orthorhombic Ta2S5 (Cmmm, no. 65), at 4.5 GPa
functional: AM05
near-Fermi-level density of states (DOS, window half-width ≈ 0.2 eV): 0.524 states/eV per atom

WCS (C2/m), at 5 GPa
functional: DFT-PBE
near-Fermi-level density of states (DOS, window half-width ≈ 0.2 eV): 0.402 states/eV per atom

trigonal AlCu (P3m1, no. 156), on the lattice of AgAl
functional: DFT-PBE
near-Fermi-level density of states (DOS, window half-width ≈ 0.2 eV): 0.368 states/eV per atom

MoReS4, sheet, +0.8% biaxial strain in its plane
functional: DFT-PBEsol
near-Fermi-level density of states (DOS, window half-width ≈ 0.2 eV): 0.586 states/eV per atom

orthorhombic CuNiCo (Imm2, no. 44), +1.5% biaxial strain in the (100) plane
functional: DFT-PBE
near-Fermi-level density of states (DOS, window half-width ≈ 0.2 eV): 1.145 states/eV per atom
mean carrier speed at the Fermi energy: 2.413 10⁵ m/s
DOS spin polarization near EF: -72.82 %
maximum local spin moment: 1.699 μB

A15 trichromium silicide
functional: revPBE
near-Fermi-level density of states (DOS, window half-width ≈ 0.2 eV): 0.702 states/eV per atom

tetragonal FeCr2CSn (P4/mmm, no. 123)
functional: DFT-PBE
near-Fermi-level density of states (DOS, window half-width ≈ 0.2 eV): 0.843 states/eV per atom
DOS spin polarization near EF: -38.41 %
maximum local spin moment: 1.366 μB

NbZr2O6 (P-3m1)
functional: DFT-PBE
near-Fermi-level density of states (DOS, window half-width ≈ 0.2 eV): 0.667 states/eV per atom

trigonal SbBP2 (P-3m1, no. 164), on the lattice of AlBP2
functional: revTPSS
near-Fermi-level density of states (DOS, window half-width ≈ 0.2 eV): 0.307 states/eV per atom

fluorite-type cobalt disilicide (Fm-3m, no. 225), at 12 GPa
functional: DFT-PBE
near-Fermi-level density of states (DOS, window half-width ≈ 0.2 eV): 0.326 states/eV per atom
mean carrier speed at the Fermi energy: 7.733 10⁵ m/s

rhombohedral Cu3NiPt (R3m, no. 160), +3% biaxial strain in the (0001) plane
functional: DFT-r2SCAN
near-Fermi-level density of states (DOS, window half-width ≈ 0.2 eV): 0.618 states/eV per atom
DOS spin polarization near EF: -46.01 %
maximum local spin moment: 0.831 μB

rhombohedral Ga2NP (R3m, no. 160), at 6 GPa
functional: DFT (LDA)
near-Fermi-level density of states (DOS, window half-width ≈ 0.2 eV): 0.075 states/eV per atom

monoclinic NiPt3GeSi3 (Pm, no. 6)
functional: DFT-PBEsol
near-Fermi-level density of states (DOS, window half-width ≈ 0.2 eV): 0.279 states/eV per atom

TiNbO4 (I-4m2), +2.4% biaxial strain in the (001) plane, other dimensions held
functional: vdW-DF
near-Fermi-level density of states (DOS, window half-width ≈ 0.2 eV): 0.574 states/eV per atom
DOS spin polarization near EF: 76.72 %
maximum local spin moment: 0.502 μB
elastic strain energy: 17.66 meV/atom
⟨σ∥⟩ (tension positive): 8.625 GPa

AlNbBi2Cl2 (P2/m)
functional: rev-vdW-DF2
near-Fermi-level density of states (DOS, window half-width ≈ 0.2 eV): 0.687 states/eV per atom

trigonal Au2Cd2O5 (P-3m1, no. 164)
functional: DFT-PBEsol
near-Fermi-level density of states (DOS, window half-width ≈ 0.2 eV): 0.566 states/eV per atom